First-principles data

Al4P3As (space group Cm), -2.4% uniaxial strain along [010] / revPBE / theoretical lowest direct bandgap: 1.583 eV